- orthorhombic CdSnPAs [I2_12_12_1], -1% (100) biaxial strain: PET-OMAD-S (machine-learned potential) total energy per atom referenced to zero strain 1.246 meV atom⁻¹, direction-averaged in-plane stress σ_ip (positive for tension) -0.764 GPa
- orthorhombic ordered K0.5Na0.5Mg0.25Zn0.75P [Fmm2], +2% [100] uniaxial strain: DFT (LDA) total energy per atom referenced to zero strain 2.183 meV atom⁻¹, tension-positive uniaxial stress 1.702 GPa